Computed values

We ran PET-OMat-S+D3(BJ) (machine-learned potential) on AuAlSe2 in R-3m and found that its frequency of the lowest Γ-point optical mode (negative values denote imaginary frequencies) is 44.33 cm-1.